First-principles data

Calculations on Al2Se2Te [I41md, no. 109] with PBEsol yield an energy of formation of -0.69 eV/atom.
With r²SCAN, we obtain for Ba2HfSe4 [P21/m, no. 11] an energy of formation of -2.01 eV/atom.
With GAM, we obtain for Sc4V3FeO12 [P-1, no. 2] (remark: doubtful: it includes the strain energy of another functional's geometry) an energy of formation of -2.29 eV/atom.
Experimentally, ScI3 (R-3) has a formation enthalpy of -552 kJ/mol, or -1.43 eV/atom (FeCl3 type, 298 K). Calculations on scandium(III) iodide [R-3, no. 148] with r2SCAN+D3(BJ)-ATM+SOC yield an energy of formation of -1.71 eV/atom.
With HSE06, we obtain for SrMgCu2Ga2 [P-3m1, no. 164] (remark: doubtful: it includes the strain energy of another functional's geometry) an energy of formation of -0.30 eV/atom.
With r²SCAN, we obtain for YZr2Zn9 [R-3m, no. 166] an energy of formation of -0.35 eV/atom.
Calculations on Nb2Mn3Al [P63/mmc] with MS1 (remark: doubtful: it includes the strain energy of another functional's geometry) yield an energy of formation of -0.14 eV/atom.
With PET-MAD-S 1.6 (machine-learned potential), we obtain for Ag3BiTe4 [Pmn21, no. 31] an energy of formation of -0.04 eV/atom.
Calculations on Ge2C3 [Cm, no. 8] with RPA@r2SCAN yield an energy of formation of 0.57 eV/atom.
With PBEsol, we obtain for V6CrRu5 [Immm, no. 71] an energy of formation of -0.26 eV/atom.
With LDA, we obtain for Sc2Se2Te [Immm, no. 71] (remark: doubtful: it includes the strain energy of another functional's geometry) an energy of formation of -1.53 eV/atom.
With WC, we obtain for BaPd2InAl [P4/nmm, no. 129] (remark: doubtful: it includes the strain energy of another functional's geometry) an energy of formation of -0.67 eV/atom.
Calculations on Cd2Zn4S5Te [P3, no. 143] with PET-OMat-S (machine-learned potential) yield an energy of formation of -0.69 eV/atom.
With SevenNet-0 (machine-learned potential), we obtain for TiW3N4 [Imm2, no. 44] an energy of formation of -0.59 eV/atom.
Calculations on Fe3Co2Ni7 [C2, no. 5] with SevenNet-0 (machine-learned potential) yield an energy of formation of -0.03 eV/atom.
With PBEsol, we obtain for NaAlSe2 [I-42d, no. 122] an energy of formation of -1.00 eV/atom.
Calculations on LaYMo2O8 [I-4m2] with r²SCAN yield an energy of formation of -2.79 eV/atom.
With PET-MAD-S 1.6 (machine-learned potential), we obtain for Mg2PdAl [P63/mmc, no. 194] an energy of formation of -0.50 eV/atom.
Calculations on InAl3P4 [Cm, no. 8] with HSE06 yield an energy of formation of -0.61 eV/atom.
With SevenNet-l3i5 (machine-learned potential), we obtain for Li3MnPt4Sn4 [P-43m, no. 215] (remark: not the ground state) an energy of formation of -0.53 eV/atom.
With r2SCAN+rVV10, we obtain for Mo2OsTe4 [P-1, no. 2] (remark: doubtful: it includes the strain energy of another functional's geometry) an energy of formation of -0.28 eV/atom.
With r2SCAN-L, we obtain for Hf2ScPt2Ag3 [Amm2, no. 38] an energy of formation of -0.58 eV/atom.
Calculations on TiTa4NbGe3 [R3] with MS1 yield an energy of formation of 0.01 eV/atom.
With r²SCAN, we obtain for Cu2SnSeTe2 [Cmc21, no. 36] an energy of formation of -0.21 eV/atom.